Computed values

With r2SCAN, we obtain for SnGa [P-6m2, hexagonal] a density of 6.773 g/cm3, a mean nearest-neighbor separation of 2.975 angstrom, a lattice constant a of 3.287 angstrom, a length of lattice vector c of 14.81 angstrom and a ⟨d⟩ from the Ga site to its 12 NNs of 3.089 angstrom. With r2SCAN, we obtain for CuAgSb2N4 [I-4] a density of 6.808 g/cm3, a mean nearest-neighbor separation of 2.065 angstrom and a lattice constant a of 4.967 angstrom. Calculations on B1-MoN [Fm-3m, cubic] with r2SCAN yield a density of 8.998 g/cm3, a mean nearest-neighbor separation of 2.165 angstrom, a lattice constant a of 4.330 angstrom and a shortest Mo–X distance (X any atom) of 2.165 angstrom. In the lab, MoN (B1 (NaCl type), Fm-3m) shows a = 4.213 Å (film, epitaxial on MgO, X-ray diffraction). In the lab, MoN (hexagonal) shows a density of 9.18 g/cm³ (theoretical density). Calculations on Ba2Cu4Zn3Ga [P-4m2] with r2SCAN yield a density of 6.479 g/cm3, a mean nearest-neighbor separation of 2.692 angstrom, a lattice constant a of 4.496 angstrom, a length of lattice vector c of 10.07 angstrom and a mean first-shell distance at the Cu site of 2.552 angstrom. Calculations on MnGeN2 [R-3m, rhombohedral] with r2SCAN (remark: not the ground state) yield a density of 6.028 g/cm3, a mean nearest-neighbor separation of 1.914 angstrom, a lattice constant a of 2.911 angstrom, a length of lattice vector c of 17.52 angstrom and a ⟨d⟩ from the Ge site to its 2 NNs of 1.897 angstrom. When MnGeN2 (MgGeN2 type, orthorhombic, Pna21) is measured, the density is 5.388 g/cm³ (calculated from unit cell). With r2SCAN, we obtain for ZnCd2Mg2S5 [R3m, rhombohedral] a density of 4.501 g/cm3, a mean nearest-neighbor separation of 2.615 angstrom, a lattice constant a of 3.730 angstrom, a length of lattice vector c of 45.84 angstrom and a ⟨d⟩ from the S site to its 6 NNs of 2.642 angstrom. With r2SCAN, we obtain for Ga2NiMg6 [P-62m, hexagonal] a density of 3.413 g/cm3, a mean nearest-neighbor separation of 2.758 angstrom, a lattice constant a of 7.704 angstrom, a length of lattice vector c of 3.255 angstrom and a ⟨d⟩ from the Ni site to its 11 NNs of 2.792 angstrom. Calculations on MnNi6Ga [P-6m2] with r2SCAN yield a density of 8.837 g/cm3, a mean nearest-neighbor separation of 2.484 angstrom, a lattice constant a of 5.034 angstrom, a length of lattice vector c of 4.082 angstrom and a ⟨d⟩ from the Ga site to its 12 NNs of 2.517 angstrom.